Calculated properties

coincidence interface of W(110) with N-terminated TiN(111), coincidence-site match of 14:13 surface cells, θ = 0.8°, TiN strain 0.8%, -2.2% by RPBE (remark: not checked against measurements; an idealized interface) => work of cleaving inside the W, leaving its interfacial layer attached 5.84 J/m²
cubic Si (space group Fd3̄m, No. 227), Si primary knock-on atom (PKA), T = 0 K, 144 atoms, CN = 4 (Si), initial velocity along [0.29 0 -1], 44° off the PKA→bonded neighbor vector, impact parameter b = 1.4 Å to Si 4.3 Å ahead by r²SCAN molecular dynamics (remark: not checked against measurements; may depend on the cell's size, as an interstitial ended nearer an image of its vacancy; may be too low, as the damage wasn't relaxed) => threshold displacement energy (for any lasting damage) 23.7 eV, threshold displacement energy (for a Frenkel pair, not necessarily of the struck atom) 23.7 eV
gaseous Ir(NO), name: nitrosyliridium by ωB97M-V//ωB97X-D3(BJ) => ground-state spin multiplicity 1
cubic AlAs (space group F4̄3m, No. 216), (111)[11̄0] shear loading, all other σ_ij = 0 by RPBE => true shear stress (at 21% shear strain) 5.52 GPa, true shear stress (at 24.5% shear strain) 6.02 GPa, true shear stress (at 28% shear strain) 6.34 GPa, true shear stress (at 31.5% shear strain) 6.41 GPa, true shear stress (at 35% shear strain) 6.26 GPa
the reaction CCN* → C2* + N* on Ru(10-15) by RPBE//rev-vdW-DF2 => activation barrier from the adsorbed reactant 1.52 eV
m-HfO₂, In-vacancy pair (In_Hf–V_O), charge +1, on the O site with 3 Hf at 2.04 to 2.14 Å, atom: Hf with 6 O at 2.02 to 2.15 Å, 2.3 Å from the defect by PBEsol ΔSCF on r²SCAN geometries (remark: such values missed their lab check, which had only other elements; the frozen core may make Hf's shifts 10 to 20% too large) => core-level Hf 4f binding-energy shift (relative to the perfect crystal) 0.39 eV
bare α-Al2O3(0001), band of the rock of CH3 bonded to Si (mixed with the antisymmetric Si-C stretch of CH3 bonded to Si; the 2nd highest in wavenumber of 3 such; 2 modes per cell) at the reacting site after the step SiMe3(NMe2) → SiMe3* + NMe2*, 1.4 nm² cell by PBEsol (remark: not checked against measurements; the product may have lower forms; rough, from few k-points) => infrared intensity (per cell, summed over both in-plane directions) 220 km/mol
amorphous InGaZnO₄ (a-InGaZnO₄), Zn atom (bonded to 4 O; 2.82 Å from the defect) at an O vacancy (charge 0; the missing O was bonded to 1 In, 1 Ga and 1 Zn; nearest metals In at 1.4 Å, Ga at 1.6 Å, Zn at 2.3 Å, Zn at 2.8 Å and Zn at 3.0 Å) by LAK on r²SCAN geometries (remark: such values missed their lab check; a learned potential made the glass) => quadrupole coupling C_Q of ⁶⁷Zn -14.3 MHz
Pnma Rh2Si(010) roughened by a half-monolayer strip of its own atoms between two straight steps, inter-step distance around 14.7 Å, slab cross-section 161 Å² by LAK + Boltzmann transport (remark: the same calculation in r2SCAN missed its lab check on pure metals) => diffuseness 1 - p of electron scattering (share of drift momentum lost, 0 if specular) 0.699, added resistivity times thickness per surface of a thick film (averaged over current directions) 16.76 μΩ cm nm, added resistivity times thickness per surface of a thick film (current along [100], parallel to the steps) 21.94 μΩ cm nm, added resistivity times thickness per surface of a thick film (current along [001], across the steps) 11.61 μΩ cm nm
indium zinc oxide (amorphous, 1 In per 3 Zn), In atom (with a share of the trapped electrons; neighbours O at 2.17, 2.22, 2.26 and 2.49 Å; nearest metal Zn at 3.07 Å; 3.99 Å from the defect) at interstitial H (charge -1; as a hydroxyl; nearest metals Zn at 2.2 Å, In at 2.4 Å, Zn at 2.5 Å, In at 2.6 Å and Zn at 2.6 Å) by HSE06 on r²SCAN geometries (remark: such values missed their lab check, which had only other elements; a learned potential made the glass; it may ionize in a larger cell; metals trap two of the electrons, and in HSE06 such forms are almost never as stable as charge +1; includes a lasting rearrangement of the glass; the sign means little, as η is near 1) => quadrupole coupling C_Q of ¹¹⁵In 143 MHz, field-gradient asymmetry η 0.97
aqueous cleavage of the Si-O bond of Si(OH)2-O in the ring Si(OH)2O(Si(OH)2O)2 (a cluster model of strained SiO2) by HF2⁻, microsolvated by 3 extra waters, 1 mol/L etchant, associative route by ωB97M-V/SMD//B3LYP-D4 (remark: this method missed its lab check) => Gibbs energy of the reactant complex relative to the separated reactants (25 °C) -19.3 kJ/mol, Gibbs energy of the first transition state relative to the separated reactants (Si-F forms, 25 °C) 29.2 kJ/mol, Gibbs energy of the intermediate relative to the separated reactants (adduct, 25 °C) 19.8 kJ/mol, Gibbs energy of the second transition state relative to the separated reactants (Si-O breaks and H transfer, 25 °C) 25.9 kJ/mol, Gibbs energy of the product complex relative to the separated reactants (25 °C) -7.9 kJ/mol
RuAl (space group Pm-3m), step along [011] on the Al-ended (100) surface, unreconstructed, one layer high, from the vicinal (6 -1 1) surface with terraces 12.6 Å wide, third lowest-energy edge termination in PBEsol at midway chemical potentials, whose least coordinated atom is Al with 7 neighbours, with 1 fewer Al atom per period than the crystal and its terraces would have by PBEsol => lowering of the step energy by relaxation (per period) -311 meV, number of missing neighbours per period (within 3.09 Å, beyond the terraces') 4, step period 4.21 Å, step height 2.98 Å